Crystal; Symmetry; Case; Theory; Remark; Result; experimental value
MgSe; No. 59; S-for-Se substitution (S_{Se}) (site 2 of 2), S doping level: 4.17%; HSE; -; "calculated widest DOS gap near the Fermi level EF 3.563 eV; calculated HOMO-LUMO energy gap ΔEHL 3.563 eV"; undoped MgSe (zinc blende, F-43m): band gap = 4.05 eV (300 K)
Si2GeSn; R3m; neutral Ge vacancy (site 1 of 2), 32-atom cell; r²SCAN; -; "mean radial displacement of the defect's first coordination shell (positive outward) -0.635 Å; max. displacement of host atoms 2.293 Å"; -
CoCl3; No. 148; -; DFT-LDA; doubtful: it includes the strain energy of another functional's geometry; E_form -0.9 eV per atom; -
Mg3Y3Pt2Al; No. 157; neutral Pt vacancy (V_{Pt}), 54-atom simulation cell; rev-vdW-DF2; -; DOS within ~0.4 eV of EF 0.702 states/eV per atom; -
YScInAl; No. 216; neutral Al on the Y site (Al_{Y}), 32-atom simulation cell; DFT-LDA; -; DOS within ~0.4 eV of EF 0.643 states/eV per atom; -
NiCu2Al; No. 119; -; HSE; -; "DOS within ~0.2 eV of EF 0.316 states/eV per atom; Fermi velocity averaged over the Fermi surface 9.114 10⁵ m/s"; -
CrB-type ScSi; No. 63; W-for-Sc substitution (W_{Sc}), 1/14 substitution; PET-OMat-S (machine-learned potential); -; substitution energy 2.0 eV; -
ordered W0.75Mo0.25C; No. 187; neutral C vacancy (V_{C}) (next to 3 Mo and 3 W), 32-atom simulation cell; optPBE-vdW; -; DOS within ~0.4 eV of EF 0.260 states/eV per atom; -
Lu2O2Se; No. 194; neutral Lu self-interstitial (Lu_{i}), 30-atom simulation cell; SOGGA; doubtful: the moment doesn't fit the electron count, so bands are partly filled on this k-mesh; "total magnetic moment per cell 0.626 μ_B; largest on-site spin moment 0.037 μ_B"; -
TlGeF2Br; No. 11; free-standing 2D crystal, number of layers: 1; HSE; doubtful: the cell may not be fully relaxed; calculated smallest direct gap 3.808 eV; -
PtPdNi2; R-3m; Co substituting for Ni (next to 9 Ni and 3 Pd), 6.25% Co; GGA-PBEsol; -; "DOS within ~0.4 eV of EF 1.466 states/eV per atom; spin polarization near EF -45.25 %; total magnetic moment per cell 14.27 μ_B; largest on-site spin moment 1.976 μ_B"; -
K2VBr6 (001) surface; No. 12; 17.8 Å thick film; GGA-PBEsol; -; net magnetization 0.1 Bohr magnetons per atom; -
Cd2Zn4STeSe4; No. 8; -; GGA-PBEsol; -; E_form -0.6 eV per atom; -
ordered Cd0.4Zn0.6S (010) surface; No. 8; 3.9 Å thick film; HISS; -; calculated smallest direct gap 3.973 eV; -
Sc4Zn3Si; No. 166; -; r²SCAN; -; volume per atom 18 Å³/atom; -
Al2Se2S3; No. 12; -; r2SCAN+D3(BJ); -; "density 3.248 g cm⁻³; ⟨dNN⟩ 2.341 Å; a 12.48 Å; unit cell dimension b 3.624 Å; unit-cell edge length c 8.655 Å; cell angle beta (conventional cell) 126.4 °"; -